First-principles data

Q: What does r2SCAN meta-GGA give for an O atom (bonded to 2 In, 1 Ga and 1 Zn; 3.47 Å from the defect) at an O vacancy (charge 0; the missing O was bonded to 2 In and 1 Zn; nearest metals Zn at 1.7 Å, In at 1.8 Å, In at 2.2 Å, Zn at 2.7 Å and Zn at 3.1 Å) in InGaZnO<sub>4</sub> in the amorphous phase (remark: not checked against measurements; a learned potential made the glass; with the core hole its sign may differ)?
A: The initial-state chemical shift of the O 1s binding energy from its mean in the defect-free film is 0.43 eV and the initial-state contribution to the O 1s binding energy shift, referenced to the same atom with no defect present is 0.06 eV.